DFT results

tetragonal Ag<sub>2</sub>AuCu (space group No. 123) by PBEsol -> elastic constant C13 130.2 GPa, elastic constant C33 157.1 GPa, elastic constant C44 56.73 GPa, Drude plasma energy (mean over directions) 8.506 eV, Drude plasma energy (in the basal plane) 8.585 eV, Drude plasma energy (along c) 8.346 eV
Ir3In (space group I4/mmm) by PBEsol -> elastic constant C13 217.0 GPa, elastic constant C33 416.4 GPa, elastic constant C44 153.0 GPa, Drude plasma energy (mean over directions) 2.913 eV, Drude plasma energy (in the basal plane) 3.087 eV, Drude plasma energy (along c) 2.532 eV
tetragonal HgCdZn<sub>6</sub>Se<sub>8</sub> (space group No. 111) by PBEsol -> elastic constant C13 51.39 GPa, elastic constant C33 81.04 GPa, elastic constant C44 33.14 GPa, Poisson's ratio (Hill average) 0.327, longitudinal speed of sound in a polycrystal 3.998 km/s, transverse speed of sound in a polycrystal 2.028 km/s
tetragonal magnesium orthogermanate (space group No. 121) by HSE06 -> elastic constant C13 78.17 GPa, elastic constant C33 97.45 GPa, elastic constant C44 50.30 GPa, Poisson's ratio (Hill average) 0.336, longitudinal speed of sound in a polycrystal 6.372 km/s, transverse speed of sound in a polycrystal 3.166 km/s; vs experimental value: Mg2GeO4 (olivine structure, Pnma): longitudinal speed of sound = 7.31 km/s (polycrystal, bulk density 4.038 g/cm3), transverse speed of sound = 4.22 km/s (polycrystal, bulk density 3.97 g/cm3)